Computed values

Compound; Space group; System; Theory; Result
GaSbTeZn; Pmn2_1; -; DD-RSH-CAM with spin-orbit coupling; computed band gap 1.4 eV
Hg3MgTe4; I-42m; -; r2SCAN+rVV10; computed least direct gap 0.41 eV
forsterite (Mg2SiO4); Pnma; neutral Si vacancy; r²SCAN; change of the net moment by a vacancy 0.00 μB
As2SeTe2; R-3m; -; G0W0@r2SCAN; computed excess of the least direct gap over the band gap by G0W0, before the exciton 0.00 eV
O32ScV8Y7; I-4; -; r2SCAN, harmonic; "lowest optical phonon at Γ (negative if imaginary) by r2SCAN 90 cm⁻¹; highest phonon at Γ without the LO shift by r2SCAN 865 cm⁻¹; lowest phonon among the waves that double the cell (negative if imaginary) by r2SCAN 50 cm⁻¹; most imaginary phonon (negative, or 0 if there is none) by r2SCAN 0 cm⁻¹; top of the phonon spectrum by r2SCAN 919 cm⁻¹; mean phonon frequency by r2SCAN 392 cm⁻¹"
MnO7SbY2; C2/m; -; r²SCAN; net magnetic moment 0.0 μB per atom
Sc2TiO5; Cmc21; -; HSE06; volume 12 Å³ per atom
Pd5Sn7; C2; -; r²SCAN; "density 8.83 g/cm³; energy above competing phases 43 meV/atom; cohesive energy 3.99 eV/atom; states at Fermi level 0.33 per eV per atom"